Computed values

formula; symmetry; theory; result
orthorhombic BiIn2Se4 (bismuth indium selenide); Imma; r2SCAN+rVV10; "nearest neighbours (In–Se) 2.67 Å; nearest neighbours (Bi–Se) 2.94 Å"
LuFe2O4; Pm; r2SCAN+U; "nearest neighbours (Fe–O) 1.89 Å; nearest neighbours (Lu–O) 2.21 Å"
cubic Na8SnP4 (sodium tin phosphide); Fd-3m; r2SCAN meta-GGA; "nearest neighbours (Sn–P) 2.55 Å; nearest neighbours (Na–Sn) 2.94 Å; nearest neighbours (Na–P) 2.95 Å"
trigonal Ce2N2Se; P-3m1; r2SCAN meta-GGA; "nearest neighbours (Ce–N) 2.28 Å; nearest neighbours (Ce–Se) 3.08 Å"
HoFeO3; Pnma; r2SCAN+U; "nearest neighbours (Fe–O) 2.00 Å; nearest neighbours (Ho–O) 2.21 Å"
triclinic SrAsF7; P-1; r2SCAN meta-GGA; "nearest neighbours (As–F) 1.71 Å; nearest neighbours (Sr–F) 2.42 Å"
Ho(OH)3; P63/m; r2SCAN meta-GGA; "nearest neighbours (O–H) 0.96 Å; nearest neighbours (Ho–O) 2.39 Å"
monoclinic Ca2AlWO6 (calcium aluminum tungsten oxide); P2_1/c; r2SCAN+U; "nearest neighbours (Al–O) 1.89 Å; nearest neighbours (W–O) 1.92 Å; nearest neighbours (Ca–O) 2.32 Å"